When a sheet of TiMo4S8Se2 is calculated with PBEsol (remark: doubtful), the conduction band minimum below the vacuum level is 5.6 eV.